* CuNaRbF₆ (space group Ima2): r2SCAN meta-GGA magnetic moment 0.00 μB per atom
* Cu₃Rh (space group Cmmm): r2SCAN meta-GGA magnetic moment 0.00 μB per atom
* PdTeO₄ (space group Pbcn): r2SCAN meta-GGA magnetic moment 0.00 μB per atom
* PdCuLa₂O₆ (space group P2₁/c): r2SCAN+U magnetic moment 0.00 μB per atom
* Rb3AgCu2F9 (space group P-1): r2SCAN+U magnetic moment 0.00 μB per atom
* Rb4AgZn3F12 (space group Im-3m): r2SCAN meta-GGA magnetic moment 0.05 μB per atom
* Cu₄CaSr₃O₈ (space group Pmmm): r2SCAN+U magnetic moment 0.00 μB per atom
* Sc₃MnSe₆ (space group R3): r2SCAN meta-GGA magnetic moment 0.40 μB per atom
* Zn₅MnO₁₀B₂ (space group Pmc2₁): r2SCAN+U magnetic moment 0.17 μB per atom
* GaPt₆Ni₂ (space group P4₂/mnm): r2SCAN meta-GGA magnetic moment 0.27 μB per atom
* Hf4Mn (space group I4/m): r2SCAN meta-GGA magnetic moment 0.00 μB per atom
* NpMnRbS₄ (space group P2₁/m): r2SCAN+rVV10 magnetic moment 1.00 μB per atom